crystal	space group	system	functional	remark	density of states within about 0.4 eV of the Fermi energy [states/eV per atom]
TiMn2	P63/mmc	+1% biaxial strain in the (0001) plane	DFT-PBEsol	-	1.349
N₂PV₆	P312	-	DFT-PBE	doubtful: the average over energy may be far from the value at the Fermi level itself, and can even change the other way	0.771